Simulation summary

Within ωB97X-D3(BJ), the exchange reaction WO(CH3)Cl3(g) + Al(CH3)3(g) → WO(CH3)2Cl2(g) + Al(CH3)2Cl(g) is found to have a W-Cl distance (reacting bond in the first reactant) of 2.28 Å, a W-Cl Mayer bond order (reacting bond in the first reactant) of 1.10, a Hirshfeld charge on the W in the first reactant of 0.69 e, a Al-C distance (reacting bond in the second reactant) of 1.96 Å, a Al-C Mayer bond order (reacting bond in the second reactant) of 1.05 and a Hirshfeld charge on the Al in the second reactant of 0.59 e. Within DFT-r2SCAN, the Ge dangling bond backed by Ge_2O, with added OH, in the interface region of GeO2 on a Ge(001) substrate (located in Ge, interface 1 at a distance of 0.8 Å) (remark: one site in one model; the passivant also bonds to other atoms; its depth differs with its charge; this method missed its lab check) is found to have a O-H bond length (charge state 0) of 0.982 Å, a harmonic O-H stretch wavenumber (charge state 0) of 3442 cm-1, an anharmonic O-H stretch wavenumber (charge state 0) of 3189 cm-1, a harmonic O-D stretch wavenumber (charge state 0) of 2506 cm-1 and an anharmonic O-D stretch wavenumber (charge state 0) of 2373 cm-1.